formula	symmetry	system	theory	remark	¹³⁹La isotropic hyperfine coupling constant [MHz]	anisotropic HF constant b of ¹³⁹La (defined by A∥ = a + 2b) [MHz]
hexagonal La2O3	P-3m1	Cr on La's site, charge 0, spin 3/2, about Cs symmetry, nucleus: La with 7 O at 2.37 to 2.78 Å, 3.9 Å from the atom with the most spin, mean of 2 alike	r²SCAN on HSE06 geometries	hardly checked against measurements for such a metal; the isotropic part lacks core polarization	-1.60	-0.26